Computed values

When Mg5O2Te3 (I-4m2, no. 119) is calculated with DFT-PBEsol, the hole effective mass (harmonic mean over directions) is 0.526 m_e, the G_H is 11.34 GPa, the E_Hill is 31.91 GPa, the elastic stiffness constant C11 is 92.44 GPa and the elastic stiffness constant C12 is 45.24 GPa.

When Zr2Bi (I4/mmm) is calculated with r2SCAN+rVV10, the D(E) averaged from about 0.2 eV below to about 0.2 eV above E_F is 0.709 states/eV per atom.

When Cu3S2Se (R3m, no. 160) is calculated with mTASK, the D(E) averaged from about 0.2 eV below to about 0.2 eV above E_F is 0.747 states/eV per atom.

We ran MACE-MPA-0 (machine-learned potential) on Sc6Sn2C (P-3m1, no. 164) and found that its compression modulus is 57 GPa.

We ran DFT-PBEsol on La5Al (Cmmm, no. 65) and found that its volume per atom is 30.4 A^3/atom.

When PtAg5 (P-6m2) is calculated with SCAN, the volume per atom is 16.5 A^3/atom.

When Ru2CuPtO8 (Immm) (-1.5% biaxial strain in the (100) plane) is calculated with DFT-PBEsol (remark: without LO-TO splitting), the maximum zone-center phonon frequency (no LO-TO splitting) is 764 cm^-1.

We ran DFT-r2SCAN on YRuPO (P4/nmm, no. 129) and found that its volume per atom is 15.6 A^3/atom.